DFT results

With r2SCAN+rVV10, we obtain for SbAsTe₃(4 0 1) surface [C2/m, monoclinic] a surface energy of 0.22 J/m².
Calculations on Mg₄Mn₅Te₃O₁₈(1 1̄ 0) surface [P1̄, triclinic] with DFT-r2SCAN yield a surface energy of 0.90 J/m².
Calculations on Ga₄As₃N(1 0 0) surface [P4̄3m, cubic] with r2SCAN+rVV10 yield a surface energy of 0.94 J/m².
Calculations on the (310) surface of LiTi4N5 [I4/m] with DFT-r2SCAN yield a surface energy of 1.36 J/m².
Calculations on the (11-20) surface of LaMo6S8 [R-3] with DFT-r2SCAN yield a surface energy of 0.61 J/m².
Calculations on the (111) surface of Sm2Zr2O7 [Fd-3m] with DFT-r2SCAN (remark: may be polar) yield a surface energy of 1.63 J/m².
Calculations on CoNi(011̄2) surface [R3̄m, rhombohedral] with DFT-r2SCAN yield a surface energy of 2.23 J/m².
With DFT-r2SCAN, we obtain for PmAg₄Cd(1 1 0) surface [F4̄3m, cubic] a surface energy of 1.05 J/m².
Calculations on Sc₂Ir₃Ge₅(0 1 0) surface [Ibam, orthorhombic] with DFT-r2SCAN yield a surface energy of 1.17 J/m².
Calculations on the (112) surface of Cu2MgSnTe4 [I-4] with DFT-r2SCAN (remark: may be polar) yield a surface energy of 0.38 J/m².
With r2SCAN+rVV10, we obtain for Rb₂HgSnTe₄(1 0 0) surface [I4̄2m, tetragonal] a surface energy of 0.31 J/m².
Calculations on V₂FeGe(0 1 1) surface [Ama2, orthorhombic] with DFT-r2SCAN yield a surface energy of 2.09 J/m².
Calculations on TaMn₃(011̄1) surface [P3m1, trigonal] with DFT-r2SCAN yield a surface energy of 2.43 J/m².
With DFT-r2SCAN, we obtain for the (001) surface of LiNiMnO4 [Imma] (remark: may be polar) a surface energy of 1.28 J/m².
Calculations on the (110) surface of Gd2Hf2O7 [Fd-3m] with DFT-r2SCAN yield a surface energy of 1.29 J/m².
Calculations on Sm₃Au₃Sb₄(3 2 1) surface [I4̄3d, cubic] with r2SCAN+rVV10 (remark: may be polar) yield a surface energy of 1.20 J/m².